According to HSE06 hybrid DFT, Hf-site La complexed with Hf-site Ta in polar orthorhombic hafnium(IV) oxide in Pca2<sub>1</sub>, orthorhombic (charge +1, spin 1/2, about C1 symmetry) (remark: a lower, rearranged state exists; the electron may be partly the host's own) has a total hafnium spin population of -0.02 electrons, a total lanthanum spin population of 0.03 electrons, a total oxygen spin population of 0.99 electrons and a total tantalum spin population of 0.00 electrons.